| compound | symmetry | system | functional | work function [eV] |
|---|---|---|---|---|
| Ba3Pd2Cu2 | C2/m, monoclinic | (010) face, 6.6 Å film | PBEsol | 2.83 |